Compound	Symmetry	Case	Theory	Remark	Result
LiBa3LaTeO8	Cmcm	-	r2SCAN+rVV10	-	mean atomic volume 15.3 Å^3/atom
Ti2CdN (titanium cadmium nitride)	P-3m1	-	DFT-PBEsol	-	ΔH_f -1.10 eV/atom
ZnSnClF3	R3m	-	r2SCAN+rVV10	-	density ρ 3.49 g/cm^3; cohesive energy per atom 3.67 eV/atom
InV3O6 (indium vanadium oxide)	C2/m	-	r2SCAN+rVV10	-	density ρ 4.32 g/cm^3; E_compound − E_competing phases 204 meV atom⁻¹; cohesive energy per atom 5.76 eV/atom; electronic density of states at the Fermi level N(E_F) 0.25 per eV per atom
Sr2PtGe (strontium platinum germanide)	Amm2	(001) slab	r2SCAN+rVV10	-	surface energy per unit area 0.60 J m-2
CdNiSi2O6	C2/c	-	r2SCAN+U	-	net spin moment 0.00 μB per atom
Ti2FeCo3Ga2 intermetallic	Pn-3m	-	DFT (r2SCAN)	-	site magnetic moment (max.) 1.45 μB; saturation magnetization 0.00 T; magnitude of the spin polarisation P at the Fermi energy 0.00 %
GeSi8C9	P3m1	compare: mixture	LDA against the same mixture relaxed again	-	energy above the competing phase assemblage in the local-density approximation 48 meV atom⁻¹
Mg26SnSe27 (magnesium tin selenide)	F-43m	-	the Bethe-Salpeter equation (on r2SCAN's bands)	-	lowest singlet exciton binding energy from the Bethe–Salpeter equation 0.330 eV; ΔE_ST 531.2 meV
NdSbO4	C2/c	-	DFT (r2SCAN)	4f levels left out	calculated E_gap 2.96 eV
Hf2GeAsS4	P-3m1	-	hybrid DFT (HSE06)	-	ΔH_f -1.32 eV/atom
Bi4PtTe3 (bismuth platinum telluride)	R-3m	-	r2SCAN+D4	-	density ρ 9.25 g/cm^3; E_compound − E_competing phases 26 meV atom⁻¹; electronic density of states at the Fermi level N(E_F) 0.29 per eV per atom